Relaxed structures from a DFT study of a Ga vacancy near the interface of HfO2 on GaN(0001)

They can include metastable forms and reference structures, such as a clean host or a free molecule. Learned potentials proposed many of the starting structures, and made any amorphous part.

A periodic cell (Ga74H4Hf36N75O73, charge +2, net moment 1 μB), relaxed in r2SCAN:
262
Lattice="11.4785 0 0 -0.4415 11.47 0 0.3635 -0.1144 23.3649" pbc="T T T"
N 6.711 0.405 0.098
N 8.956 2.604 0.109
N 5.77 3.37 0.089
N 2.549 3.983 0.123
N 4.869 6.381 0.139
N 10.256 7.869 0.102
N 1 10.239 0.126
N 0.551 1.56 0.229
N 10.976 4.73 0.179
N 6.99 8.63 0.212
N 7.986 5.646 0.287
N 4.144 9.326 0.274
N 9.324 10.912 0.341
N 3.658 0.982 0.393
Ga 0.587 8.402 0.541
Ga 4.363 4.563 0.697
Ga 1.256 5.315 0.661
Ga 8.814 9.064 0.712
Ga 8.482 0.84 0.784
Ga 10.741 2.91 0.828
Ga 7.538 3.786 0.779
Ga 9.813 6.111 0.813
Ga 3.486 7.582 0.767
Ga 5.832 10.061 0.847
Ga 2.794 10.603 0.767
Ga 5.391 1.622 0.876
Ga 2.229 2.213 0.891
Ga 6.592 6.865 0.945
Ga -0.344 11.352 1.004
N 4.433 4.569 2.709
N 1.429 5.714 2.734
N 0.777 8.102 2.699
N 8.936 9.089 2.733
N 8.485 0.752 2.762
N 5.379 1.535 2.811
N 2.252 2.339 2.839
N 10.731 3.049 2.808
N 7.569 3.813 2.756
N 9.734 6.093 2.775
N 3.152 7.492 2.769
N 5.793 9.932 2.815
N 2.721 10.693 2.764
N 6.56 6.865 2.86
N -0.335 11.329 2.906
N 1.774 7.102 2.991
Ga 6.708 0.26 3.434
Ga 3.6 1.025 3.413
Ga 8.917 2.548 3.411
Ga 5.796 3.329 3.398
Ga 2.706 4.143 3.418
Ga 11.08 4.879 3.425
Ga 7.96 5.588 3.433
Ga 4.777 6.311 3.436
Ga 10.259 7.821 3.41
Ga 7.137 8.647 3.421
Ga 3.993 9.431 3.418
Ga 9.32 10.886 3.424
Ga 0.518 1.728 3.469
Ga 1.046 10.068 3.454
N 5.791 3.32 5.349
N 6.695 0.227 5.371
N 3.587 1.004 5.358
N 0.502 1.737 5.401
N 8.911 2.537 5.37
N 2.668 4.137 5.36
N 11.133 4.86 5.371
N 7.99 5.604 5.378
N 4.83 6.382 5.367
N 10.285 7.865 5.358
N 7.148 8.639 5.37
N 4.009 9.356 5.355
N 0.974 10.077 5.388
N 9.332 10.912 5.369
Ga 8.468 0.735 6.015
Ga 5.37 1.513 5.975
Ga 2.261 2.296 5.989
Ga 10.68 3.047 6.031
Ga 7.571 3.804 6.001
Ga 4.463 4.579 6.006
Ga 9.767 6.101 6.027
Ga 6.644 6.879 6.012
Ga 8.918 9.138 6.033
Ga 5.806 9.9 6.001
Ga 2.722 10.681 6.011
Ga 11.102 11.403 6.005
Ga 1.393 5.454 6.059
Ga 3.472 7.605 6.058
Ga 0.582 8.286 6.072
N 11.543 -0.024 7.948
N 5.383 1.495 7.907
N 2.278 2.282 7.924
N 7.582 3.798 7.944
N 4.482 4.575 7.936
N 5.796 9.907 7.942
N 2.716 10.68 7.945
N 8.471 0.721 7.962
N 10.675 3.052 7.995
N 1.377 5.347 8.01
N 9.769 6.101 7.977
N 6.659 6.873 7.963
N 3.562 7.627 8
N 0.49 8.373 8.014
N 8.896 9.147 7.98
Ga 3.618 1.009 8.542
Ga 5.804 3.274 8.539
Ga 6.691 0.216 8.583
Ga 0.532 1.75 8.599
Ga 8.893 2.504 8.582
Ga 2.725 4.052 8.568
Ga 7.991 5.594 8.588
Ga 4.899 6.353 8.618
Ga 7.123 8.66 8.638
Ga 4.043 9.416 8.613
Ga 0.942 10.182 8.585
Ga 9.355 10.925 8.646
Ga 11.086 4.846 8.658
Ga 1.813 7.121 8.682
Ga 10.189 7.877 8.669
N 6.699 0.202 10.524
N 3.642 1.012 10.461
N 8.893 2.484 10.549
N 5.811 3.258 10.459
N 2.761 4.04 10.497
N 7.974 5.589 10.532
N 0.933 10.197 10.513
N 0.564 1.763 10.568
N 4.875 6.357 10.575
N 1.792 7.118 10.642
N 10.181 7.879 10.62
N 7.113 8.68 10.586
N 4.027 9.418 10.559
N 9.378 10.932 10.606
N 11.1 4.857 10.66
Ga 2.368 2.266 11.138
Ga 10.671 3.026 11.08
Ga 7.547 3.783 11.051
Ga 4.526 4.527 11.135
Ga 2.706 10.722 11.089
Ga 8.441 0.67 11.165
Ga 5.398 1.493 11.159
Ga 1.462 5.272 11.167
Ga 6.668 6.897 11.151
Ga 3.567 7.661 11.216
Ga 0.457 8.455 11.151
Ga 11.576 -0.018 11.268
Ga 9.694 6.117 11.309
Ga 5.771 9.945 11.272
Ga 8.872 9.162 11.357
O 10.602 2.805 12.931
O 7.514 3.675 12.916
H 8.844 9.253 12.907
O 2.497 11.043 12.865
O 5.384 1.278 12.961
O 2.507 2.395 13.028
O 4.815 4.222 12.954
O 2.069 5.268 12.969
O 6.413 6.901 12.99
O 0.619 8.637 13.019
O 0.331 0.092 13.138
O 8.313 0.614 13.084
O 9.238 6.231 13.078
O 3.389 7.881 13.095
O 5.639 9.932 13.128
Hf 8.815 2.474 13.898
Hf 1.541 7.054 13.902
Hf 0.7 1.943 13.994
Hf 6.459 5.104 14.087
Hf 3.929 0.834 14.158
Hf 5.146 8.039 14.186
Hf 3.362 4.355 14.35
Hf 1.234 10.211 14.34
O 4.712 6.035 14.619
Hf 6.881 11.09 14.607
O 11.444 5.993 14.693
Hf 9.434 6.194 15.013
O 6.819 9.015 14.971
O 8.952 4.111 15.053
O 1.892 0.823 15.167
O 1.482 3.421 15.216
O 3.094 10.451 15.155
O 10.463 1.851 15.377
O 3.992 2.542 15.442
O 2.424 5.926 15.449
O 5.575 0.392 15.543
O 7.754 1.707 15.507
O 1.459 8.287 15.495
O 7.437 6.333 15.572
O 6.043 4.102 15.782
O -0.143 10.179 15.808
O 8.548 10.735 15.866
O 4.305 8.384 16.12
O 9.704 7.955 16.227
Hf 0.701 4.967 16.34
Hf 7.842 8.856 16.644
Hf 10.7 0.183 16.676
Hf 6.025 2.224 16.688
Hf 4.201 10.398 16.841
Hf 9.375 3.146 16.897
O 9.973 5.27 16.863
Hf 2.527 2.201 17.009
Hf 2.992 7.153 17.007
O 6.242 10.169 17.136
Hf 0 8.602 17.166
O 4.665 5.871 17.311
O 2.424 4.332 17.376
Hf 6.706 5.46 17.408
O 0.836 1.229 17.544
O 0.718 6.61 17.54
O 7.551 3.44 17.583
O 3.546 0.511 17.688
O 11.376 3.652 17.663
O 6.924 7.501 17.901
O 2.076 8.924 17.86
O 9.809 1.441 18.053
O 4.436 2.822 18.08
O 10.655 10.204 18.211
O 6.107 0.929 18.359
O 8.213 9.586 18.66
Hf 3.859 4.706 18.755
O 8.417 5.764 18.84
O 4.426 9.878 18.85
Hf 10.402 5.584 18.872
O 3.091 6.733 19.087
O 10.343 7.625 19.143
Hf 6.389 10.583 19.148
Hf 11.533 2.258 19.19
O 5.888 4.828 19.234
O 2.182 2.657 19.336
Hf 4.3 1.142 19.602
O 10.055 3.689 19.668
Hf 7.947 7.585 19.682
Hf 2.841 9.023 19.711
Hf 9.637 10.491 19.955
O 11.377 0.585 20.337
O 2.308 10.807 20.323
O 8.347 0.175 20.434
O 6.451 8.924 20.414
O 1.31 5.106 20.613
O 5.689 0.052 20.75
O 5.518 2.506 20.697
O 1.3 7.935 20.746
O 3.881 4.714 20.924
O 9.021 8.767 21.019
Hf 6.168 4.392 21.13
O 10.061 5.88 21.111
O 3.974 8.006 21.141
Hf 2.607 6.452 21.207
O 6.874 6.465 21.174
O 0.227 2.857 21.319
O 7.926 3.4 21.286
Hf 10.809 7.839 21.26
O 11.155 9.882 21.27
O 2.944 1.497 21.408
Hf 2.167 3.355 21.377
Hf 7.061 1.317 21.495
Hf 1.405 -0.004 21.627
Hf 9.985 3.906 21.673
Hf 5.791 8.026 22.007
H 3.963 0.978 22.738
H 8.251 5.761 22.658
H 9.801 10.794 22.694
N 2.183 6.909 23.34

A periodic cell (Ga74H4Hf36N75O73, charge +2, net moment 1 μB), relaxed in r2SCAN:
262
Lattice="11.4785 0 0 -0.4415 11.47 0 0.3635 -0.1144 23.3649" pbc="T T T"
N 1.675 6.985 0.027
N 6.633 0.362 0.108
N 8.869 2.57 0.085
N 5.713 3.352 0.088
N 2.51 3.938 0.063
N 10.871 4.697 0.113
N 4.8 6.354 0.15
N 10.146 7.855 0.077
N 0.93 10.249 0.1
N 0.489 1.555 0.185
N 6.891 8.612 0.222
N 7.892 5.643 0.311
N 9.247 10.895 0.33
N 3.608 0.949 0.393
N 4.038 9.308 0.365
Ga 3.39 7.576 0.478
Ga 0.457 8.426 0.611
Ga 4.298 4.537 0.705
Ga 1.171 5.218 0.675
Ga 8.722 9.055 0.716
Ga 8.403 0.814 0.789
Ga 10.656 2.881 0.803
Ga 7.481 3.774 0.783
Ga 9.738 6.091 0.802
Ga 2.697 10.595 0.818
Ga 5.333 1.603 0.883
Ga 2.174 2.177 0.865
Ga 5.739 10.029 0.896
Ga 6.497 6.853 0.997
Ga 11.055 11.36 0.982
N 1.238 5.055 2.615
N 0.299 8.556 2.579
N 4.387 4.569 2.72
N 8.789 9.116 2.729
N 8.4 0.739 2.759
N 5.336 1.534 2.818
N 2.22 2.229 2.812
N 10.616 2.987 2.776
N 7.524 3.813 2.759
N 9.685 6.098 2.764
N 2.669 10.67 2.8
N 6.473 6.86 2.907
N 5.697 9.923 2.862
N 11.036 11.411 2.881
Ga 3.574 0.992 3.428
Ga 8.846 2.522 3.413
Ga 5.763 3.326 3.408
Ga 2.673 4.016 3.389
Ga 10.984 4.801 3.397
Ga 7.924 5.59 3.439
Ga 10.144 7.869 3.377
Ga 0.934 10.173 3.439
Ga 9.248 10.897 3.418
Ga 6.653 0.252 3.453
Ga 0.456 1.747 3.455
Ga 7.046 8.649 3.461
Ga 4.721 6.258 3.587
Ga 3.916 9.459 3.571
N 2.865 7.439 3.889
N 2.117 7.207 5.09
N 2.755 4.061 5.335
N 11.147 4.862 5.343
N 10.284 7.892 5.33
N 6.727 0.263 5.388
N 3.617 1.013 5.373
N 0.509 1.779 5.393
N 8.924 2.55 5.373
N 5.826 3.319 5.359
N 8.048 5.605 5.382
N 7.164 8.655 5.405
N 0.986 10.206 5.373
N 9.336 10.935 5.369
N 4.978 6.345 5.485
N 4.105 9.466 5.478
Ga 1.466 5.358 5.899
Ga 0.579 8.423 5.924
Ga 11.538 -0.009 6.005
Ga 8.489 0.763 6.027
Ga 5.391 1.526 5.993
Ga 2.283 2.28 5.992
Ga 10.688 3.071 6.028
Ga 7.598 3.817 6.011
Ga 4.509 4.555 6.047
Ga 9.821 6.12 6.008
Ga 8.937 9.16 6.034
Ga 6.749 6.875 6.061
Ga 3.761 7.688 6.136
Ga 5.882 9.964 6.061
Ga 2.739 10.724 6.055
N 11.565 -0.003 7.949
N 5.411 1.51 7.926
N 2.302 2.294 7.929
N 1.431 5.383 7.886
N 0.552 8.384 7.895
N 8.5 0.744 7.975
N 10.706 3.071 7.993
N 7.614 3.816 7.956
N 4.519 4.58 7.969
N 9.812 6.118 7.961
N 6.719 6.89 8.008
N 3.63 7.65 8.032
N 8.936 9.167 7.983
N 5.851 9.931 7.994
N 2.746 10.705 7.98
Ga 2.746 4.076 8.546
Ga 6.727 0.244 8.613
Ga 3.645 1.036 8.566
Ga 0.557 1.767 8.602
Ga 8.927 2.526 8.591
Ga 5.842 3.283 8.562
Ga 11.144 4.872 8.609
Ga 8.046 5.606 8.605
Ga 4.957 6.356 8.644
Ga 1.853 7.138 8.616
Ga 10.249 7.894 8.624
Ga 4.087 9.452 8.641
Ga 0.966 10.19 8.561
Ga 9.383 10.943 8.648
Ga 7.175 8.677 8.671
N 6.727 0.223 10.549
N 3.67 1.035 10.483
N 5.842 3.27 10.48
N 2.78 4.06 10.48
N 8.015 5.601 10.546
N 0.958 10.205 10.493
N 0.588 1.778 10.571
N 8.922 2.501 10.557
N 11.141 4.874 10.623
N 4.912 6.368 10.594
N 1.825 7.133 10.585
N 10.225 7.896 10.583
N 7.152 8.692 10.617
N 4.057 9.437 10.578
N 9.405 10.946 10.606
Ga 2.387 2.29 11.139
Ga 10.701 3.05 11.075
Ga 7.579 3.8 11.064
Ga 4.546 4.538 11.134
Ga 1.489 5.298 11.146
Ga 0.495 8.461 11.13
Ga 2.727 10.739 11.087
Ga 8.474 0.684 11.173
Ga 5.426 1.51 11.188
Ga 6.707 6.906 11.172
Ga 3.59 7.672 11.205
Ga 11.602 -0.008 11.256
Ga 9.742 6.137 11.29
Ga 5.802 9.959 11.284
Ga 8.92 9.171 11.357
O 10.612 2.825 12.927
O 7.524 3.686 12.928
H 8.924 9.249 12.907
O 2.498 11.056 12.862
O 5.408 1.28 12.99
O 2.512 2.417 13.031
O 4.807 4.214 12.956
O 2.067 5.283 12.957
O 6.429 6.894 13.007
O 0.642 8.636 13.002
O 0.339 0.095 13.129
O 8.333 0.612 13.088
O 9.297 6.256 13.064
O 3.394 7.879 13.086
O 5.643 9.943 13.136
Hf 8.825 2.474 13.9
Hf 1.543 7.056 13.909
Hf 0.699 1.946 13.988
Hf 6.441 5.094 14.095
Hf 3.93 0.835 14.165
Hf 5.143 8.032 14.187
Hf 3.346 4.345 14.343
Hf 1.231 10.215 14.331
O 4.701 6.034 14.617
Hf 6.867 11.097 14.597
O 11.45 5.996 14.701
Hf 9.437 6.189 15.003
O 6.812 9.011 14.966
O 8.967 4.106 15.06
O 1.89 0.824 15.161
O 1.475 3.423 15.213
O 3.088 10.447 15.15
O 10.46 1.844 15.367
O 3.983 2.541 15.446
O 7.74 1.707 15.494
O 2.422 5.924 15.455
O 1.455 8.289 15.502
O 5.563 0.387 15.552
O 7.439 6.311 15.567
O 6.027 4.1 15.794
O 11.328 10.174 15.794
O 8.534 10.734 15.858
O 4.292 8.378 16.117
O 9.699 7.951 16.216
Hf 0.697 4.966 16.344
Hf 7.84 8.86 16.63
Hf 10.69 0.176 16.664
Hf 6.017 2.217 16.689
Hf 4.187 10.389 16.841
Hf 9.373 3.148 16.904
O 9.985 5.269 16.867
Hf 2.508 2.192 17.013
Hf 2.986 7.15 17.014
O 6.226 10.158 17.134
Hf -0.007 8.602 17.158
O 4.655 5.881 17.326
O 2.416 4.333 17.38
Hf 6.703 5.449 17.41
O 0.821 1.205 17.534
O 7.543 3.428 17.581
O 11.386 3.628 17.647
O 0.707 6.608 17.557
O 3.527 0.496 17.684
O 6.924 7.492 17.878
O 2.067 8.911 17.88
O 9.794 1.428 18.042
O 4.424 2.81 18.078
O 10.638 10.193 18.198
O 6.084 0.916 18.356
O 8.197 9.582 18.648
Hf 3.854 4.688 18.75
O 8.408 5.744 18.82
Hf 10.413 5.577 18.878
O 4.408 9.857 18.851
O 3.085 6.737 19.113
O 10.278 7.62 19.143
Hf 6.373 10.58 19.138
Hf 11.51 2.239 19.178
O 5.876 4.81 19.237
O 2.177 2.607 19.311
Hf 4.263 1.121 19.598
O 10.025 3.675 19.632
Hf 7.964 7.567 19.64
Hf 2.841 8.999 19.733
Hf 9.614 10.481 19.946
O 11.346 0.571 20.326
O 2.286 10.776 20.326
O 8.316 0.157 20.438
O 6.422 8.894 20.367
O 1.253 5.065 20.519
O 5.66 0.027 20.746
O 5.479 2.48 20.701
O 1.25 7.913 20.732
O 3.829 4.693 20.904
O 8.971 8.762 21.022
Hf 6.134 4.351 21.135
O 10.025 5.865 21.089
Hf 2.513 6.408 21.16
O 6.866 6.44 21.166
O 3.931 7.958 21.238
O 11.674 2.848 21.286
O 7.884 3.379 21.27
Hf 10.754 7.836 21.283
O 11.118 9.867 21.257
O 2.913 1.469 21.397
Hf 2.144 3.317 21.359
Hf 7.024 1.288 21.51
Hf 1.372 -0.027 21.627
Hf 9.948 3.887 21.651
Hf 5.838 7.986 21.957
H 3.935 0.917 22.736
H 8.155 5.758 22.682
H 9.714 10.783 22.683

A periodic cell (Ga74H4Hf36N75O73, charge +3), relaxed in r2SCAN:
262
Lattice="11.4785 0 0 -0.4415 11.47 0 0.3635 -0.1144 23.3649" pbc="T T T"
N 1.738 7.014 0.031
N 6.694 0.407 0.082
N 8.936 2.611 0.095
N 5.755 3.385 0.092
N 2.542 3.983 0.113
N 10.968 4.731 0.147
N 10.212 7.875 0.097
N 0.965 10.257 0.114
N 0.54 1.584 0.203
N 4.86 6.386 0.182
N 6.959 8.639 0.188
N 7.972 5.649 0.283
N 9.302 10.926 0.323
N 3.645 0.988 0.394
N 4.09 9.354 0.432
Ga 3.445 7.618 0.466
Ga 4.335 4.563 0.681
Ga 0.517 8.428 0.721
Ga 8.794 9.081 0.705
Ga 8.471 0.853 0.764
Ga 10.722 2.922 0.82
Ga 7.529 3.793 0.768
Ga 1.247 5.289 0.8
Ga 9.814 6.108 0.803
Ga 5.826 10.078 0.819
Ga 2.722 10.635 0.794
Ga 5.375 1.631 0.853
Ga 2.213 2.217 0.887
Ga 6.595 6.875 0.932
Ga -0.369 11.384 0.993
N 8.472 0.78 2.741
N 4.415 4.564 2.717
N 0.466 8.437 2.676
N 8.86 9.138 2.718
N 5.363 1.535 2.801
N 2.244 2.284 2.833
N 10.665 3.025 2.793
N 7.555 3.826 2.756
N 1.338 5.312 2.763
N 9.76 6.112 2.769
N 6.651 6.883 2.847
N 5.86 10.004 2.796
N 2.679 10.712 2.79
N -0.389 11.429 2.895
Ga 10.244 7.896 3.342
Ga 6.745 0.325 3.428
Ga 3.575 1.05 3.417
Ga 8.902 2.551 3.4
Ga 5.803 3.3 3.395
Ga 2.649 4.09 3.395
Ga 11.082 4.833 3.389
Ga 8.048 5.579 3.424
Ga 7.144 8.682 3.429
Ga 4.125 9.754 3.441
Ga 0.939 10.111 3.417
Ga 9.3 10.915 3.401
Ga 0.48 1.762 3.455
Ga 5.085 6.111 3.498
N 1.982 7.071 3.823
N 1.797 7.029 5.006
N 5.787 3.319 5.349
N 10.193 7.878 5.339
N 4.04 9.421 5.321
N 6.692 0.253 5.367
N 3.594 0.993 5.364
N 0.484 1.772 5.402
N 8.878 2.531 5.368
N 2.698 4.062 5.362
N 11.057 4.82 5.368
N 8 5.595 5.375
N 4.903 6.348 5.362
N 7.115 8.651 5.376
N 0.943 10.161 5.38
N 9.309 10.928 5.364
Ga 11.504 -0.003 6.005
Ga 8.457 0.749 6.027
Ga 5.364 1.519 5.989
Ga 2.259 2.25 5.999
Ga 10.624 3.029 6.041
Ga 7.563 3.804 6.008
Ga 4.453 4.542 6.027
Ga 1.306 5.156 6.048
Ga 9.762 6.105 6.03
Ga 6.717 6.877 6.04
Ga 3.749 7.691 6.036
Ga 8.867 9.168 6.035
Ga 5.84 9.953 6.025
Ga 2.69 10.699 6.019
Ga 0.324 8.52 6.072
N 5.375 1.5 7.915
N 2.267 2.276 7.932
N 7.575 3.803 7.949
N 4.477 4.577 7.942
N 3.561 7.631 7.923
N 2.708 10.681 7.943
N 11.526 -0.015 7.95
N 8.458 0.726 7.971
N 10.66 3.053 8.005
N 1.369 5.344 7.953
N 9.761 6.107 7.98
N 6.661 6.879 7.974
N 0.479 8.38 7.961
N 8.884 9.158 7.983
N 5.789 9.915 7.95
Ga 6.685 0.228 8.606
Ga 3.612 1.014 8.557
Ga 0.518 1.755 8.616
Ga 8.881 2.507 8.603
Ga 5.804 3.275 8.555
Ga 2.722 4.044 8.574
Ga 7.989 5.59 8.607
Ga 4.901 6.348 8.621
Ga 1.804 7.121 8.616
Ga 4.034 9.432 8.617
Ga 0.932 10.202 8.589
Ga 11.069 4.847 8.665
Ga 10.167 7.877 8.676
Ga 7.118 8.67 8.659
Ga 9.343 10.934 8.661
N 6.689 0.206 10.536
N 3.633 1.014 10.467
N 5.804 3.262 10.467
N 2.751 4.043 10.491
N 7.968 5.59 10.542
N 4.017 9.416 10.547
N 0.924 10.197 10.505
N 0.555 1.766 10.576
N 8.884 2.487 10.56
N 4.865 6.363 10.562
N 1.79 7.12 10.571
N 10.178 7.882 10.615
N 7.107 8.684 10.596
N 9.368 10.935 10.614
N 11.098 4.86 10.654
Ga 2.357 2.269 11.149
Ga 10.663 3.029 11.095
Ga 7.54 3.784 11.073
Ga 4.516 4.532 11.14
Ga 0.459 8.45 11.141
Ga 2.698 10.723 11.094
Ga 8.432 0.672 11.186
Ga 5.388 1.499 11.175
Ga 1.459 5.283 11.161
Ga 6.661 6.899 11.159
Ga 3.553 7.659 11.207
Ga 11.566 -0.017 11.277
Ga 9.691 6.12 11.317
Ga 5.76 9.947 11.283
Ga 8.869 9.165 11.368
O 10.592 2.806 12.939
O 7.509 3.673 12.931
H 8.851 9.241 12.915
O 2.487 11.044 12.863
O 5.371 1.287 12.971
O 2.493 2.406 13.03
O 4.805 4.225 12.951
O 2.064 5.283 12.955
O 6.399 6.895 12.987
O 0.626 8.625 13.003
O 0.322 0.091 13.139
O 8.302 0.61 13.094
O 9.243 6.227 13.082
O 3.379 7.87 13.076
O 5.607 9.933 13.129
Hf 8.808 2.467 13.921
Hf 1.534 7.052 13.919
Hf 0.69 1.945 14.006
Hf 6.454 5.104 14.098
Hf 3.918 0.831 14.169
Hf 5.131 8.037 14.184
Hf 1.222 10.208 14.34
Hf 3.356 4.35 14.352
O 4.706 6.031 14.622
Hf 6.868 11.089 14.626
O 11.447 5.983 14.693
O 6.817 9.004 14.946
Hf 9.438 6.179 15.022
O 8.941 4.102 15.076
O 1.887 0.816 15.161
O 1.481 3.42 15.221
O 3.081 10.438 15.152
O 10.455 1.851 15.385
O 3.982 2.544 15.447
O 5.551 0.388 15.546
O 7.735 1.686 15.508
O 2.425 5.925 15.454
O 1.446 8.288 15.503
O 7.439 6.329 15.569
O 6.036 4.101 15.789
O 11.327 10.173 15.804
O 8.547 10.724 15.855
O 4.294 8.371 16.114
O 9.711 7.944 16.222
Hf 0.706 4.964 16.348
Hf 7.846 8.839 16.612
Hf 10.696 0.176 16.678
Hf 6.016 2.219 16.69
Hf 4.184 10.383 16.839
Hf 9.382 3.149 16.925
O 10.001 5.263 16.866
Hf 2.52 2.2 17.027
Hf 3.001 7.137 17.026
O 6.239 10.166 17.1
Hf 0.006 8.6 17.17
O 4.662 5.87 17.332
O 2.429 4.342 17.387
Hf 6.705 5.448 17.413
O 0.833 1.214 17.54
O 7.546 3.429 17.585
O 0.727 6.605 17.562
O 3.54 0.498 17.691
O 11.4 3.637 17.664
O 6.936 7.491 17.882
O 2.091 8.91 17.882
O 9.807 1.431 18.057
O 4.434 2.813 18.087
O 10.671 10.201 18.208
O 6.104 0.919 18.352
O 8.228 9.58 18.625
Hf 3.856 4.687 18.775
O 8.437 5.746 18.817
O 4.441 9.841 18.84
Hf 10.441 5.581 18.884
O 3.122 6.746 19.132
O 10.309 7.626 19.138
Hf 6.399 10.579 19.109
Hf 11.536 2.245 19.193
O 5.888 4.815 19.238
O 2.191 2.622 19.328
Hf 4.282 1.121 19.603
Hf 8.015 7.576 19.621
O 10.051 3.683 19.65
Hf 2.875 8.99 19.733
Hf 9.647 10.48 19.945
O 11.374 0.575 20.341
O 2.33 10.777 20.332
O 8.349 0.152 20.41
O 6.466 8.901 20.351
O 1.307 5.065 20.541
O 5.693 0.022 20.732
O 5.514 2.479 20.697
O 1.29 7.913 20.737
O 3.871 4.695 20.936
O 9.012 8.764 21.021
Hf 6.171 4.346 21.123
O 10.073 5.877 21.094
Hf 2.547 6.417 21.202
O 6.91 6.439 21.16
O 0.218 2.853 21.303
O 7.923 3.371 21.271
Hf 10.803 7.846 21.307
O 3.974 7.97 21.267
O 11.159 9.871 21.256
O 2.947 1.483 21.399
Hf 2.161 3.332 21.402
Hf 7.067 1.287 21.468
Hf 1.411 -0.031 21.628
Hf 9.991 3.901 21.665
Hf 5.895 7.983 21.928
H 3.945 0.973 22.737
H 8.251 5.753 22.65
H 9.784 10.811 22.677
